Calculated properties

Calculations on SrCaPd2Al4Si2 (C2) with HSE06 yield a volume of 19.1 Å³/atom.
Calculations on Sr2TiSnO6 (Fm-3m) with HSEsol yield a calculated band gap of 4.77 eV.
With r²SCAN, we obtain for TiNb2Mn3 (P4/mmm) (+3.6% [001] uniaxial strain) a lattice constant a of 3.009 Å, a lattice constant c of 9.385 Å, a density of 7.786 g/cm³, a mean distance to the nearest neighbour of 2.635 Å, a shortest distance from Ti to its first shell of neighbours of 2.639 Å and a longest distance from Ti to its first shell of neighbours of 2.639 Å.
With PBEsol, we obtain for ScTiFe2C (P4/mmm) a calculated band gap of 0.00 eV.
With PBEsol, we obtain for CoPdHf3Si4 (Cm) a formation energy of -0.80 eV/atom.
With SevenNet-l3i5 (machine-learned potential), we obtain for Ti7W6 (R-3m) a lowest optical phonon at the zone centre (negative if imaginary) of 47.33 cm⁻¹.
Calculations on Mg2Cd3S5 (I-4m2) with r²SCAN yield a formation energy of -1.14 eV/atom.
Calculations on V6Ni3Pt (Amm2) (under 8 GPa) with SG4 yield a volume of 11.9 Å³/atom.